Li2ZrF6 (P-31m) (+0.5% biaxial strain in the (0001) plane) was studied in PBEsol (remark: doubtful), where its electron effective mass m* equals 4.41 m_0. Within PBE, alpha-KBH₄ (F4̄3m, cubic) (+2% axial strain in the [110] direction) (remark: doubtful) is found to have an electron effective mass m* of 0.70 m_0. CsSb₄F₁₃ (I4̄, tetragonal) was studied in r2SCAN, where its electron effective mass m* equals 1.89 m_0. Within PBE, K2WO4 (Fd-3m) is found to have an electron effective mass m* of 0.61 m_0. ScGe₂SbSe₅ (P3m1, trigonal) was studied in LDA (remark: doubtful), where its electron effective mass m* equals 0.55 m_0. Within PBEsol, ordered Hf₀.₅Ti₀.₅O₂ (P4/nbm, tetragonal) (-1.6% (001) biaxial strain) (remark: doubtful) is found to have an electron effective mass m* of 1.51 m_0. Within PBE, Si-I is found to have an electron effective mass m* of 0.27 m_0. In the lab, it shows an electron mass of 0.26 m_e (298 K). ScTlCaN₂ (R3m, rhombohedral) was studied in PBEsol (remark: doubtful), where its electron effective mass m* equals 2.16 m_0. Within PBE, WSnO₅ (Pm, monoclinic) (remark: doubtful) is found to have an electron effective mass m* of 0.53 m_0. Within optB88-vdW, Si₂GeO₆ (C2, monoclinic) (+0.5% axial strain in the [010] direction) is found to have an electron effective mass m* of 0.53 m_0. AlGa2N3 (Fmm2) was studied in rVV10 (remark: doubtful: it relaxed to a cell whose proportions differ from the given one's by over 8%), where its electron effective mass m* equals 0.20 m_0. YCsF₄ (R3̄m, rhombohedral) was studied in PBEsol, where its electron effective mass m* equals 0.47 m_0. Within PBEsol, Zr₂HfSiO₈ (Amm2, orthorhombic) (fixed HfZr₂TiO₈ cell) is found to have an electron effective mass m* of 0.72 m_0. ordered Hf₀.₅Zr₀.₅O₂ (Pc, monoclinic) (+0.5% axial strain in the [001] direction) was studied in PBE (remark: doubtful: differences from other cells or methods may come from unequal k-meshes, smearings or other settings), where its electron effective mass m* equals 1.86 m_0. Within PBE, ordered MoSe₀.₅Te₁.₅ (P3m1, trigonal) (ε_biax = +1.5% in the (0001) plane, all other strains zero) (remark: doubtful) is found to have an electron effective mass m* of 0.54 m_0. Cd₅ZnTe₆ (P31m, trigonal) was studied in PBE, where its electron effective mass m* equals 0.07 m_0.